formula; case; functional; remark; isotropic HFCC of titanium-47 [MHz]
rutile TiO2; (H_i–H_i) defect complex, charge 0, spin 1, about C1 symmetry, nucleus: Ti with 6 O at 1.98 to 2.04 Å, with the most spin; r2SCAN on HSE06 geometries; "hardly checked against measurements for such a metal; much of the isotropic part may be the PAW potential's error; the orbital term is left out, and may be large; in a test radical the isotropic part was over 25% off the all-electron value"; 4.65